Relaxed structures from a DFT study of these cases:
- the reaction Sc(hfac)* + Hhfac(g) → Sc(hfac)2* + H* (on O) at a top Sc atom (originally bonded to 5 O) on bare bixbyite Sc2O3(111)
- a top Sc atom (originally bonded to 5 O) carrying 1 hfac (the surface has 1 H on its O atoms) on bare bixbyite Sc2O3(111)
- a top Sc atom (originally bonded to 5 O) carrying 2 hfac (the surface has 2 H on its O atoms) on bare bixbyite Sc2O3(111)

They can include metastable forms and reference structures, such as a clean host or a free molecule. Learned potentials proposed many of the starting structures, and made any amorphous part.

A slab (C10F12H4O76Sc48), relaxed in r2SCAN+rVV10 with the first 34 atoms held:
150
Lattice="13.8763 0 0 6.9381 12.0172 0 0 0 27.5" pbc="T T F"
O 6.898 2.085 6
O 8.621 4.931 6
O 5.295 5.001 6
O 10.243 1.831 6.31
O 3.403 2.231 6.31
O 7.169 7.955 6.31
O 14.059 1.939 6.417
O 8.526 10.889 6.417
O 19.044 11.206 6.417
O 15.714 4.765 6.463
O 10.146 8.044 6.463
O 15.769 11.226 6.463
Sc 6.938 4.006 6.726
Sc 1.949 0.896 6.787
Sc 12.126 1.24 6.786
Sc 6.74 9.881 6.786
Sc 5.207 1.409 6.898
Sc 10.053 3.804 6.898
Sc 5.555 6.804 6.898
Sc 8.414 1.132 7.011
Sc 13.979 3.92 7.026
Sc 3.711 4.165 7.011
Sc 8.689 6.721 7.011
Sc 10.282 9.968 7.026
Sc 17.368 10.146 7.026
O 13.538 6.071 7.293
Sc 15.597 6.64 7.262
Sc 11.828 7.207 7.261
O 15.726 8.689 7.293
O 12.365 9.275 7.293
Sc 14.204 10.188 7.261
O 12.027 3.328 7.557
O 18.856 8.752 7.557
O 10.745 11.954 7.557
O 6.605 0.084 7.749
O 10.518 5.68 7.703
O 3.701 6.265 7.73
O 5.372 3.08 7.985
O 8.524 3.111 8.001
O 6.918 5.816 7.978
O 12.213 0.84 8.808
O 1.571 0.983 8.778
O 7.008 10.14 8.82
O 14.216 3.931 9.028
O 10.156 9.76 9.046
O 17.279 10.346 9.068
O 8.824 0.717 9.23
O 3.137 4.012 9.167
O 8.835 7.292 9.191
O 15.41 6.783 9.269
O 12.059 7.297 9.263
O 14.175 9.959 9.287
Sc 10.193 11.853 9.548
Sc 12.366 2.885 9.577
Sc 13.556 5.869 9.57
Sc 15.888 8.818 9.586
Sc 12.156 9.347 9.622
Sc 19.096 9.258 9.614
Sc 10.401 6.004 9.738
Sc 17.317 5.987 9.744
Sc 6.946 0.015 9.793
Sc 13.872 0 9.818
Sc 4.927 3.193 9.929
Sc 7.245 6.121 9.933
Sc 10.612 0.184 10.034
Sc 1.755 2.723 9.962
Sc 8.644 2.709 10.006
Sc 8.387 9.111 10.056
O 5.333 5.224 10.229
O 6.627 2.047 10.298
O 8.821 4.767 10.282
O 12.004 4.745 10.359
O 17.663 7.989 10.358
O 11.992 11.288 10.38
O 3.568 1.678 10.491
O 10.627 2.256 10.539
O 6.638 8.028 10.586
O 13.825 1.882 10.755
O 8.622 11.182 10.798
O 19.308 10.981 10.935
O 13.944 6.207 11.567
O 12.189 8.887 11.597
O 15.419 8.89 11.565
O 10.391 6.429 11.701
O 17.042 5.804 11.827
O 14.214 11.937 11.863
O 10.04 0.046 12.047
O 1.948 3.305 11.961
O 7.156 5.759 12.111
O 8.633 8.872 12.118
O 8.429 2.854 12.189
Sc 5.146 5.336 12.238
Sc 6.63 1.859 12.332
O 5.064 3.319 12.254
Sc 9.044 4.952 12.388
Sc 17.208 7.89 12.424
Sc 3.478 1.912 12.499
Sc 12.141 5.311 12.502
Sc 12.372 10.879 12.529
Sc 15.244 5.142 12.626
Sc 10.422 2.118 12.656
Sc 13.733 8.057 12.697
Sc 15.562 10.589 12.692
Sc 14.068 2.147 12.767
Sc 7.103 7.643 12.762
Sc 8.85 10.879 12.792
Sc 10.591 8.089 12.867
Sc 18.687 11.306 12.872
O 5.014 0.777 13.045
O 12.252 1.253 12.96
O 5.139 7.226 13.027
O 1.834 0.879 13.114
O 10.699 4.049 13.066
O 17.385 9.733 13.194
O 13.66 4.078 13.257
O 10.585 10.178 13.33
O 12.201 7.066 13.577
O 13.869 9.882 13.553
O 15.526 7.027 13.71
O 8.988 6.734 13.796
O 6.987 10.882 14.056
O 9.539 1.635 14.594
F 6.943 2.318 14.678
H 8.897 6.621 14.747
H 15.549 7.221 14.653
O 7.004 8.185 14.827
F 13.777 1.43 15.14
O 18.254 11.448 15.118
C 8.769 0.851 15.176
C 7.108 11.03 15.325
C 17.191 10.945 15.516
C 15.904 11.525 15.506
C 7.451 1.495 15.665
F 18.26 8.813 15.775
C 0.347 0.433 15.924
H 15.086 10.977 15.947
F 6.495 0.631 15.977
C 7.103 8.676 15.955
F 1.652 0.654 16.154
F 16.134 8.874 16.154
C 17.281 9.581 16.243
C 7.188 10.038 16.278
F 7.679 2.284 16.712
F 6.146 6.77 16.989
F 8.306 6.936 16.984
F 13.582 0.55 17.09
C 7.155 7.638 17.093
H 7.279 10.318 17.315
F 17.518 9.796 17.55
F 7.123 8.18 18.312
